We ran r²SCAN on ordered LiIn$_{0.5}$Al$_{0.5}$Se$_{0.75}$S$_{1.25}$ (P1) (+1% biaxial (100) strain at constant perpendicular cell length) and found that its average electron effective mass is 0.36 mₑ. When H$_{2}$Ca$_{2}$O$_{3}$ (P$\bar{3}$m1) (+0.8% strain applied along the [11$\bar{2}$0] axis) is calculated with GLLB-SC, the average electron effective mass is 0.58 mₑ.